Calculated properties

Formula, System, Method, Remark, Result
bare W(110), "reaction [C4H9S]* + MoCl5 → Cl* + [C4H9S]MoCl4 at a full inhibitor layer of butanethiol (bound by BuSH → C4H9S* + ½ H2; 6.1 per nm²), 1.48 nm² cell, gas at 10 Pa", transition-state theory on optB88-vdW//r²SCAN+rVV10, "not checked against measurements; each molecule is taken to wait as the bound ion; from a constrained structure, not a true saddle; other bonds change too; the top may be a constrained point on the way into the layer; with estimated vibrations", "decadic logarithm of the reverse reaction rate constant, k in s⁻¹, at 400 °C 1.8"
clean TiN (100) facet, "reaction ZnEt2 → ZnEt* + Et* (ZnEt2 = diethylzinc) at a full inhibitor layer of aniline (bound by aniline → C6H6N* + ½ H2; 4.5 per nm²), less one molecule per cell,, lateral cell area 1.78 nm², under 10 Pa of gas", transition-state theory on optB88-vdW//r²SCAN+rVV10, not checked against measurements; with estimated vibrations, "decadic logarithm of the reverse reaction rate constant, k in s⁻¹, at 250 °C 9.2"